With DFT-LDA, we obtain for Ti substituting for W in Zr2WMo3 (space group R-3m) (1 in 4) a density of states within about 0.4 eV of the Fermi energy of 0.697 states/eV per atom.